Calculated properties

According to rMS-RPBEl, the (100) surface plane of ordered Ge0.5Si0.5C [Ama2, #40] (slab thickness = 5.3 Å) (remark: doubtful: it includes the strain energy of another functional's geometry) has a surface energy σ of 0.4 J m⁻².
According to PBEsol+D3(BJ), the (010) surface plane of AlGaSSe2 [Cc, #9] (slab thickness = 11.5 Å) (remark: doubtful: it includes the strain energy of another functional's geometry) has a surface energy σ of 0.6 J m⁻².